DFT results

## Sn3TaTeSe7 (space group Pm)
r2SCAN+D3(BJ) results
density of states within about 0.4 eV of the Fermi level: 0.240 states/eV per atom

## rhombohedral CoNb (space group #166)
DFT-PBEsol results
volume: 14.0 Å³/atom